transition-state theory on RPBE//r2SCAN+rVV10 run on H-covered InP(001)-2×2, reaction In(CH3)3(g) + H* → In(CH3)2* + CH4(g) (exchange with a surface group; the molecule's C atom bonds to the surface group's H atom, and the rest of the molecule stays on the surface) at a surface P atom, one H on each dimer, 1.39 nm² cell (remark: not checked against measurements) finished: log10(rate/s⁻¹) per free site from the gas at 1 Torr, 400 °C = -4.7, log10(rate/s⁻¹) per free site from the gas at 1 Torr, 550 °C = -3.8, log10(rate/s⁻¹) per free site from the gas at 1 Torr, 700 °C = -3.1
BEEF-vdW on rescaled rev-vdW-DF2 geometries run on Rh in place of one Ti atom 4.5 Å below the Ti(0001) surface (remark: the same calculation in rev-vdW-DF2 missed its lab check on pure metals; magnetic, but relaxed without spin) finished: energy to replace one titanium atom with rhodium using the elemental solids as reservoirs = -1.01 eV
harmonic transition-state theory on optB88-vdW//rev-vdW-DF2 run on Ir–ring bond cleavage in Ir(cyclo[CCHCHCHCH])(CO)2* on Ir(100) to give adsorbed Ir(CO)2 and adsorbed cyclo[CCHCHCHCH] (remark: the same calculation in rev-vdW-DF2 missed its lab check on barriers; an adsorbate's ring lies on the surface, and has nearly left its metal) finished: log10 of the forward rate constant in s⁻¹ at 200 °C = 5.5, log10 of the forward rate constant in s⁻¹ at 300 °C = 6.8, log10 of the forward rate constant in s⁻¹ at 400 °C = 7.7
HSE06 on r2SCAN geometries run on amorphous InGaZnO_x (In/Ga/Zn molar ratio 2/1/1), In atom (bonded to 6 O; 2.52 Å from the defect) at interstitial H (charge +1; as a hydroxyl; nearest metals Zn at 2.5 Å, In at 2.5 Å, Ga at 2.7 Å, In at 2.7 Å and In at 2.9 Å) (remark: such values missed their lab check, which had only other elements; a learned potential made the glass; includes a lasting rearrangement of the glass; the sign means little, as η is near 1) finished: ¹¹⁵In quadrupole coupling C_Q (eQV_zz/h) = -208 MHz
r2SCAN+rVV10 on rev-vdW-DF2 geometries run on clean Pt(111), ordered monolayer of the carboxylic acid C19H38O2 (R-COOH → RCOO* + ½ H2, R = octadecyl), 3.75 molecules per square nanometre, with 1 in the computational cell (remark: not checked against measurements) finished: SAM formation energy per molecule vs the unfunctionalized surface and gas-phase precursor (negative if exothermic) = -1.81 eV, substrate work function before coating = 5.84 eV
optB86b-vdW on r2SCAN geometries run on cubic ZrN (Fm-3m), substitutional Hf impurity at the Zr site (Hf_{Zr}) (remark: not checked against measurements) finished: defect formation energy of dissolved Hf, chemical potentials fixed by bulk Hf and bulk Zr = 0.10 eV
PBEsol on HSE06 geometries run on monoclinic ZrO2 (P21/c), Nb on Zr's site next to Si on Zr's site, charge 0, spin 1/2, about C1 symmetry, nucleus: Si with 4 O at 1.64 to 1.72 Å, part of the defect, 3.8 Å from the atom with the most spin finished: Voronoi spin population of the atom = 0.001 electrons
HSE06 hybrid DFT run on HfZrO4 (Cmmm), Au at an interstitial site (Au_{i}) (remark: this charge state isn't settled) finished: nearest-neighbor Au-O distance (charge state -2) = 2.35 Å, nearest-neighbor Au-O distance (charge state -3) = 2.32 Å, nearest-neighbor Au-O distance (charge state -5) = 2.43 Å
r2SCAN meta-GGA run on MgZnO2 (Pmc21), interstitial W, an ordered alloy (remark: this charge state isn't settled) finished: nearest-neighbor W-O distance (charge state +6) = 1.90 Å, nearest-neighbor W-O distance (charge state +5) = 1.90 Å, nearest-neighbor W-O distance (charge state +4) = 1.86 Å, nearest-neighbor W-O distance (charge state +3) = 1.87 Å, nearest-neighbor W-O distance (charge state +2) = 2.08 Å, nearest-neighbor W-O distance (charge state +1) = 1.78 Å
HSE06 hybrid DFT run on α-quartz SiO2, substitutional N impurity at the O site adjacent to Li at an interstitial site (N_{O}–Li_{i}), ground-state configuration in each charge state (remark: the supercell may bias an open shell's anisotropy; not checked against measurements) finished: ΔE^f (q = +1, E_F = E_v, hydrostatic, ΔV/V_0 = -1.5%) = 24 meV, ΔE^f (q = +1, E_F = E_v, hydrostatic, ΔV/V_0 = +1.5%) = -18 meV, formation enthalpy change of the defect in charge state +1 with -2% equibiaxial strain in the (001) plane, Fermi energy at the valence-band edge = 68 meV, formation enthalpy change of the defect in charge state +1 with +2% equibiaxial strain in the (001) plane, Fermi energy at the valence-band edge = -35 meV, formation enthalpy change of the defect in charge state +1 with uniaxial loading along [100] to -1% strain, preferred orientation, Fermi energy at the valence-band edge = 8 meV, formation enthalpy change of the defect in charge state +1 with uniaxial loading along [100] to +1% strain, preferred orientation, Fermi energy at the valence-band edge = -12 meV
HSE06 ΔSCF on r2SCAN+rVV10 geometries run on surface-hydroxylated bixbyite-structured Y2O3(111) bearing 3.1 bridge-bonded OH per nm², C atom (in CHO2; bonded to H and 2 O) of reacted HCOOH (split into CHO2 (on Y) and H (on O)), surface coverage 0.52 nm⁻² (remark: its lab check passed, but had no case like this; other products may be lower; less sure, as electrons probably drifted into a level that the hole pulls down) finished: BE(C 1s) relative to E_vac of the surface prior to adsorption (single-line experimental calibration) = 293.02 eV
HSE06 hybrid DFT run on wurtzite BeO (P6_3mc), substitutional Pt impurity at the Be site (Pt_{Be}), chemical potentials referenced to the elemental phases (remark: a hybrid suits this metal reservoir poorly; not checked against measurements) finished: defect formation energy with E_F halfway between the VBM and CBM = 10.50 eV, lowest-formation-energy charge state at midgap = -1 e, formation energy in the +2 charge state with the Fermi level at the valence band maximum = 5.59 eV, formation energy in the +1 charge state with the Fermi level at the valence band maximum = 7.31 eV, formation energy in the 0 charge state with the Fermi level at the valence band maximum = 10.67 eV, formation energy in the -1 charge state with the Fermi level at the valence band maximum = 15.28 eV
B3LYP-D4/C-PCM run on H2O2 oxidation of the Si-Si bond in SiH3-SiH3, a cluster model of silicon, in water, 1 extra explicit H2O, 1 M etchant, one-step oxidation (remark: this method missed its lab check) finished: Gibbs energy change at 25 °C on going from the structure at the foot of the ωB97M-V barrier to the one at its top = 142.5 kJ/mol
DD-r2SCAN run on 4H-SiC (P63mc), Sc on Si's site next to interstitial F, in its lowest form at each charge (remark: not checked against measurements) finished: lowest principal value of the defect elastic dipole, q = -2, Fermi energy at the valence-band maximum (expansion positive) = 22.3 eV, second-largest principal value of the elastic dipole tensor P_ij at q = -2 with the Fermi level at the valence band edge (positive sign for expansion) = 26.1 eV, highest elastic dipole principal value for the defect with charge -2, Fermi level at the top of the valence band (expansion positive) = 30.9 eV
PBE0-D3(BJ)//ωB97X-D3(BJ) run on the gas-phase dissociative electron attachment e⁻ + CoCp(CO)(py) → Co(CO)(py) + Cp⁻, py: pyridine (remark: not checked against measurements; a ground state's spin is unsure) finished: thermochemical threshold E_th(0 K) = 1.08 eV
r2SCAN ΔSCF on r2SCAN+rVV10 geometries run on fluorinated wurtzite ZnO(10-10), with 11.9 F per nm², C atom (in C2H6Al; bonded to 3 H and Al, and to Zn of the surface) of reacted AlMe2Cl (split into C2H6Al (on F, O and Zn) and Cl (on Zn)), coverage 0.75 per nm² (remark: its lab check passed, but had no case like this; the surface is metastable, as it has a lower form; other products may be lower) finished: BE(C 1s) relative to E_vac of the surface prior to adsorption (single-line experimental calibration) = 290.20 eV